DFT results

GGA-PBEsol predicts that La4YAl3O12 in P-1 has a formation enthalpy of -3.42 eV per atom.
LDA predicts that orthorhombic V3SiC in Cmcm (remark: doubtful: it includes the strain energy of another functional's geometry) has a formation enthalpy of -0.62 eV per atom.
r²SCAN gives a sheet of TiP2O6F2 in P-3m1 (1 layer) (remark: doubtful: it includes the strain energy of another functional's geometry) a formation enthalpy of -2.82 eV per atom.
r2SCAN+D3(BJ)-ATM gives triclinic bismuth orthoniobate in P-1 a formation enthalpy of -2.32 eV per atom.
vdW-DF3-opt2 predicts that orthorhombic Sn2Te3 in Pnma has a formation enthalpy of -0.17 eV per atom.
r²SCAN predicts that tetragonal Ga6Sn in P4/nbm has a formation enthalpy of 0.12 eV per atom.
GGA-PBEsol gives Y4Ni4Ga in C2/m a formation enthalpy of -0.50 eV per atom.
LAK predicts that rhombohedral ScInS2 in R-3m (remark: doubtful: it includes the strain energy of another functional's geometry) has a formation enthalpy of -1.55 eV per atom.
vdW-DF2 gives tetragonal Mg2MnCoNi4N2 in I4/mmm (remark: not the ground state) a formation enthalpy of -0.18 eV per atom.
r2SCAN-L predicts that tetragonal MoNi8 in I4/mmm (remark: doubtful: it includes the strain energy of another functional's geometry) has a formation enthalpy of -0.02 eV per atom.
HSE predicts that trigonal Cs2PbF6 in P-3m1 has a formation enthalpy of -2.50 eV per atom.
r2SCAN+D4 predicts that monoclinic InSb2S4F in C2/m (remark: doubtful: it includes the strain energy of another functional's geometry) has a formation enthalpy of -0.83 eV per atom.